According to HSE06 hybrid DFT, a pair made of a substitutional Ta impurity at the Hf site and a substitutional La impurity at the Hf site (TaHf–LaHf) in ordered Hf₀.₅Zr₀.₅O₂ [Pc] (polar orthorhombic phase, Hf and Zr in alternate (001) planes, charge -1, spin 1/2, about C1 symmetry, nucleus: Zr with 7 O at 2.04 to 2.26 Å, 3.45 Å from the atom with the most spin) (remark: hardly checked against measurements for such a metal; the isotropic part is numerically unsure by about 3 MHz; the isotropic part lacks core polarization) has an a_iso(⁹¹Zr) of -8.11 MHz.

According to DFT (PBEsol), the band of the bend of OH bonded to Hf and O (mixed with the torsion of OH bonded to Si; bend of OH bonded to Hf and Si; the lower in wavenumber of 2 such; 2 modes per cell) at the reacting site after the step O-HfCl3* + H2O2 → O-HfCl2(OOH)* + HCl (earlier: HfCl4 binds at O-H and loses Cl as HCl) on α-cristobalite SiO2(101) with 4.9 single silanols per nm² (1.6 nm² cell) (remark: such values missed their lab check in r2SCAN+rVV10; the product may have lower forms; less sure, as it couples to atoms that were held) has a harmonic freq. (intensity-weighted avg.) of 684 1/cm.

According to HSE06 on r2SCAN geometries, an O atom (bonded to 1 In and 2 Ga; 3.98 Å from the defect) at an O vacancy holding one H (charge -1; as H on metal; the missing O was bonded to 1 In, 1 Ga and 1 Zn; nearest metals Zn at 1.9 Å, Ga at 1.9 Å, In at 2.2 Å, Ga at 3.2 Å and In at 3.7 Å) in amorphous In-Ga-Zn oxide (In:Ga:Zn = 3:2:1) (remark: such values missed their lab check; a learned potential made the glass; metals trap two of the electrons, and in HSE06 such forms are almost never as stable as charge +1) has a C_Q(¹⁷O) of 4.92 MHz.

According to RPBE//rev-vdW-DF2, CH₃CH(CH₃)OH* → CH₃C(CH₃)OH* + H* on Ru(0001) precovered with 4.9 C₂H₅/nm² (lateral cell area: 1.02 nm²) (remark: the layer has a lower arrangement that the search missed; the search may have missed a lower arrangement of the layer) has a transition-state energy referenced to the vapour-phase reactant of 2.54 eV and a ΔE_a,app (covered − clean), with gas-phase reference states of 1.40 eV.

According to HSE06 hybrid DFT, a substitutional S impurity (SGe) in Ge (minimum-energy configuration at every charge state) has a relaxation volume ΔV_rel of the +1 charge state, Fermi energy at the valence band edge of 5.2 Å^3, a relaxation volume for q = +1, E_F at the CBM of 13.4 Å^3, a strain derivative of the defect formation energy, dE_f/dε, for biaxial tension in the (001) plane, q = +1, E_F at the VBM of -31 meV/% and a ∂E_form/∂ε for [110] uniaxial loading with free lateral relaxation, tensile strain positive, charge +1, Fermi energy at the VBM of -15 meV/%.

At the r2SCAN+rVV10 level, the reaction NH3 → NH2* + H* (dissociative adsorption) on adsorbate-free Au(111) (lateral cell area of 1.16 nm²) shows a d(H–N) at the TS (bond cleaved) of 1.97 Å and a lower bound on the imaginary frequency of the transition state of 473 1/cm.

At the DD-r2SCAN level, F on O's site next to a vacancy of In in bixbyite In2O3 [Ia-3] (on the In site with 6 O neighbours at a mean 2.19 Å, net spin 1 μB at charge -1 and 0 μB at charge -2) (remark: one charge is never the lowest (negative U); the host also self-traps holes; such values missed their lab check) shows a vertical PL energy, valence band hole captured by the defect at q = -2 of 1.08 eV and a vertical photoionisation energy for hole release from charge state -1 of 3.49 eV.

At the r2SCAN meta-GGA level, a pair made of an O vacancy defect and a substitutional Al impurity at the Si site (VO–AlSi) in zircon-type HfSiO₄ (charge +1, atom: Hf with 7 O at 2.00 to 2.26 Å, 2.3 Å from the defect) shows a ground-state Bader charge of Hf of 2.70 e and a Δq_Bader(Hf) relative to the pristine bulk of -0.04 e.

At the rev-vdW-DF2 level, the band of the Zn-O stretch of OH bonded to Zn (4 modes per cell) on OH-covered wurtzite ZnO(101̄0) with 3.0 terminal OH nm⁻², 3.0 bridging OH nm⁻² and 3.0 H₂O nm⁻² (A_cell = 1.3 nm²) (remark: such values missed their lab check in r2SCAN+rVV10) shows a harmonic freq. (intensity-weighted avg.) of 463 1/cm.

At the HSE06 hybrid DFT level, a pair made of a substitutional P impurity at the Si site and a substitutional N impurity at the O site (PSi–NO) in ZrSiO₄ [I4₁/amd] (charge -1, spin 1/2, about C1 symmetry, nucleus: O with 1 P at 1.55 Å and 2 Zr at 2.25 to 2.27 Å, 2.27 Å from the atom with the most spin) (remark: this charge is never the stable one) shows a ¹⁷O principal hyperfine coupling constant (smallest in magnitude) of 3.95 MHz, a principal component of A(¹⁷O) with the second-largest magnitude of 7.06 MHz, a ¹⁷O principal hyperfine coupling constant (largest in magnitude) of 7.87 MHz and a core-polarization contribution to the ¹⁷O isotropic hyperfine coupling constant of 0.30 MHz.

According to LAK on r2SCAN geometries, 4H-SiC (P63mc) doped with vanadium to 1.3×10²¹ cm⁻³ (2.78% of the carbon sites) (supercell with periodic neutral dopants, hexagonal site, 4 nearest-neighbour Si, lattice vectors of the undoped host (r2SCAN), site symmetry m, scalar-relativistic (no SOC)) (remark: not checked against measurements; another form is close in energy, and other methods may prefer it; one dopant per cell can't show mixed charge states) has a number of delocalized host-band carriers per dopant atom of 0.00.

At the r2SCAN molecular dynamics level, one impact of a neutral 50 eV Ar atom on initially clean buckled-dimer Si(100)-p(2×2) with 13.5 F atoms added per nm² (θ_i = 0°, aim point 0.1 Å off the centre of the largest gap between the top atoms, impact parameters 1.44 Å to F (0.5 Å below the top) and 0.89 Å to Si (3.5 Å below the top), T = 0 K, depth zero at the host's topmost atom and positive inward) (remark: one trajectory, not a mean) shows a kinetic energy carried by the projectile 0.8 fs into the trajectory of 50.03 eV, a kinetic energy carried by the projectile 5 fs into the trajectory of 50.00 eV, a kinetic energy carried by the projectile 9.2 fs into the trajectory of 49.72 eV, a kinetic energy carried by the projectile 13.4 fs into the trajectory of 48.64 eV, a kinetic energy carried by the projectile 17.7 fs into the trajectory of 45.27 eV and a kinetic energy carried by the projectile 22.2 fs into the trajectory of 42.09 eV.

According to r2SCAN on HSE06 geometries, a pair made of a substitutional C impurity at the N site and a substitutional C impurity at the B site (CN–CB) in h-BN (at the measured lattice, charge +1, spin 1/2, about C2v symmetry, nucleus: C with 1 C at 1.43 Å and 2 B at 1.54 Å, part of the defect and with the most spin) (remark: in a test radical the isotropic part was over 25% off the all-electron value) has an A_iso(¹³C) of 76.3 MHz and an anisotropic ¹³C HFC A_aniso (A∥ = A_iso + 2A_aniso) of 48.9 MHz.

At the RPBE ΔSCF on r2SCAN+rVV10 geometries level, a C atom (bonded to H and 2 C, and to 2 Co of the surface) of intact adsorbed benzotriazole on bare Co(0001) (coverage 1.19 per nm²) (remark: not checked against measurements) shows a core-level C 1s binding-energy shift (relative to C bonded to H and 2 C in gaseous benzotriazole, 1.38 and 1.40 Å from its heavy neighbours, after adding the adsorbate-free surface's work function) of -0.80 eV.

At the r2SCAN+rVV10 level, Ga/P co-doped tetragonal Hf₀.₅Zr₀.₅O₂ (P42/nmc) with 6.25% Ga and 6.25% P on the cation sites (zero stress, one Hf₁₄Zr₁₄Ga₂P₂O₆₄ special quasirandom structure (SQS)) (remark: the tetragonal cell is distorted, and is tetragonal only on average) shows a volumetric mass density of 7.808 g/cm³ and an effective frequency of the polar phonons of 262 1/cm.

At the r2SCAN on HSE06 geometries level, a pair made of a native C interstitial and a substitutional S impurity at the C site (Cᵢ–S_{C}) in 4H-SiC (4H polytype, charge +1, spin 1/2, on the hexagonal site of C, about C1 symmetry, nucleus: C with 1 C at 1.42 Å and 2 Si at 1.73 to 1.97 Å, part of the defect and with the most spin) (remark: in a test radical the isotropic part was over 25% off the all-electron value) shows an A_iso(¹³C) of 79.5 MHz and an anisotropic ¹³C HFC A_aniso (A∥ = A_iso + 2A_aniso) of 50.6 MHz.

At the r2SCAN meta-GGA level, Ge on Si's site near the interface of SiO2 on Si0.75Ge0.25(001) strained to Si (1.8 Å into the amorphous SiO2 from interface 2, at a site bonded to 4 O) (remark: one site in one model; shallow levels aren't counted) shows a stable charge state across the Si₀.₇₅Ge₀.₂₅ band gap of 0.00 e.

According to RPBE//rev-vdW-DF2, atomic F adsorbed on Hf/N-terminated HfN(100) (remark: the same calculation in rev-vdW-DF2 missed its lab check) has an E_ad (negative = bound) of -5.99 eV and a formation energy ΔE_f with respect to gaseous HF and H₂ of -2.31 eV.

According to LAK on r2SCAN geometries, a Zn atom (bonded to 4 O; 3.39 Å from the defect) at an O vacancy (charge 0; the missing O was bonded to 4 Zn; nearest metals Zn at 1.2 Å, Zn at 1.5 Å, Zn at 2.6 Å, Zn at 3.0 Å and Zn at 3.0 Å) in amorphous In-Zn-O with In:Zn = 1:3 (remark: such values missed their lab check; a learned potential made the glass; it may ionize in a larger cell; includes a lasting rearrangement of the glass) has a ⁶⁷Zn quadrupolar coupling constant C_Q of 15.0 MHz.

At the r2SCAN+rVV10//rev-vdW-DF2 level, N₂ on MeCp-covered Ir(111) (MeCp coverage 1.9 nm⁻²) (lateral cell area: 1.61 nm²) (remark: the same calculation in rev-vdW-DF2 missed its lab check on clean surfaces) shows an E_ad (negative = bound) of -0.70 eV.

At the r2SCAN meta-GGA level, an O atom (bonded to 1 In and 2 Ga at 1.91 to 2.17 Å) in amorphous In-Ga-O with In:Ga = 1:2 (melt-quench model no. 8, without defects) (remark: such values missed their lab check; a learned potential made the glass) shows a C_Q(¹⁷O) of 5.22 MHz and a η_Q of 0.31.

At the collision-limit rate theory on ωB97M-V//ωB97X-D3(BJ) level, the gas-phase reaction AlH₂F + H₂ → AlH₃ + HF (remark: this method missed its lab check on rates; no saddle was found, and the real rate may be far lower) shows a log10 rate constant (upper bound, cm3 molecule-1 s-1, 100 °C, high-P limit) of -33.4, a log10 rate constant (upper bound, cm3 molecule-1 s-1, 200 °C, high-P limit) of -28.2, a log10 rate constant (upper bound, cm3 molecule-1 s-1, 300 °C, high-P limit) of -24.8 and a log10 rate constant (upper bound, cm3 molecule-1 s-1, 400 °C, high-P limit) of -22.4.

According to rev-vdW-DF2//r2SCAN+rVV10, the reaction Be (adatom) + Al (top layer) → Be (top layer) + Al (adatom) (incorporation of an adatom) on clean AlAs(110) (1.36 nm² cell) (remark: not checked against measurements) has an incorporation energy (negative = favorable) of -0.93 eV.

At the DFT (PBEsol) level, a single Mo adatom on Cu(111) with Mn in a quarter of its top layer (remark: the same calculation in r2SCAN+rVV10 missed its lab check on metal adatoms; functionals disagree on its spin; the added element's arrangement is assumed) shows an adsorption energy referenced to the isolated gas-phase atom (negative if bound) of -4.297 eV.

According to PBEsol + harmonic transition-state theory on rescaled r2SCAN geometries and vibrations, S diffusing interstitially in TiSi [Pnma] (transport along [001], the axis of lowest mobility) (remark: not checked against measurements; most of the impurity would be trapped at vacancies, so a measured diffusivity would be lower) has a log₁₀ D (D in m²/s) at 100 °C of -37.1, a log₁₀ D (D in m²/s) at 400 °C of -23.2, a log₁₀ D (D in m²/s) at 800 °C of -16.8, a diffusion activation energy Q (from the slope of the Arrhenius plot at 400 °C) of 2.30 eV and a log₁₀[D₀/(m² s⁻¹)] at 400 °C of -6.1.

At the PBE0-D3(BJ)/SMD//B3LYP-D4 with no outer waters level, [Cd(C₂H₈N₂)(H₂O)₄]²⁺ + C₂H₈N₂ = [Cd(C₂H₈N₂)₂(H₂O)₂]²⁺ + 2 H₂O (aqueous) (ligand, in any protonation state: ethylenediamine) (remark: the same calculation in ωB97M-V/SMD missed its lab check; the method's mean absolute error on like measurements is 10.0 log units) shows a log₁₀ K_bind (25 °C) of 10.7.

At the HSE06 hybrid DFT level, a V_As–H complex near the pseudomorphic In₀.₅Ga₀.₅As/InP(001) interface (distance from interface 1 into the In₀.₅Ga₀.₅As: 0.8 Å) (remark: one site in one model; not checked against measurements) shows a passivation reaction energy relative to H₂ molecules, with the Fermi level at In₀.₅Ga₀.₅As midgap (negative if exothermic) of -0.11 eV.

At the DFT (PBEsol) level, GaSb [F4̄3m] (isobaric, 4 GPa hydrostatic pressure) shows a unit-cell parameter a of 5.980 Å. Experimentally, GaSb (zincblende, F-43m) at ambient pressure has a = 6.095 Å (77 K).

According to r2SCAN meta-GGA, a Zn atom (bonded to 4 O; 3.26 Å from the defect) at interstitial H (charge -1; as H on metal; nearest metals Zn at 1.8 Å, In at 2.0 Å, Zn at 2.8 Å, Zn at 3.0 Å and In at 3.0 Å) in amorphous In-Zn-O with In:Zn = 1:2 (remark: such values missed their lab check; a learned potential made the glass; usually not the lowest form at this charge) has a ⁶⁷Zn quadrupolar coupling constant C_Q of 22.9 MHz and a η_Q of 0.41.

At the ωB97M-V/SMD//B3LYP-D4 with 12 explicit outer waters level, the reaction [RuO(OH)₄] + C₃H₄O₄ ⇌ [RuO₂(C₃H₃O₄)(OH)(H₂O)] + H₂O in aqueous solution (ligand, in any protonation state: malonate) (remark: not checked against measurements, and ωB97M-V/SMD's mean absolute error on binding constants is 2.5 log units; a structure keeps a stray imaginary mode) shows a log10 equilibrium constant (25 °C) of 2.5 and a standard Gibbs free energy of reaction at 25 °C of -14.5 kJ/mol.

At the r2SCAN on HSE06 geometries level, a substitutional Pt impurity (PtC) in cubic diamond (C) (charge +1, spin 1/2, about C3v symmetry, nucleus: C with 3 C at 1.49 to 1.52 Å and 1 Pt at 1.86 Å, 3.12 Å from the atom with the most spin, mean of 3 alike) shows a Voronoi spin population of the atom of 0.037 electrons.

According to HSE06 on r2SCAN geometries, an In atom (bonded to 6 O; 3.77 Å from the defect) at an O vacancy (charge 0; the missing O was bonded to 2 In and 1 Ga; nearest metals Ga at 1.6 Å, In at 2.0 Å, In at 2.6 Å, In at 3.1 Å and In at 3.4 Å) in amorphous In-Ga oxide (In:Ga = 2:1) (remark: such values missed their lab check, which had only other elements; a learned potential made the glass) has a ¹¹⁵In NQCC (C_Q) of 227 MHz.